Simulation summary

Q: What does DFT-r2SCAN give for the C-doped Σ5 (001) twist grain boundary of bcc Mo (interstitial dopant, areal concentration 2.01×10¹⁸ m⁻²)?
A: The smallest distance between an carbon atom and any molybdenum atom is 2.11 Å, the Bader charge on the carbon solute is -1.52 e and the change in grain boundary normal expansion with respect to the clean boundary is 0.09 Å.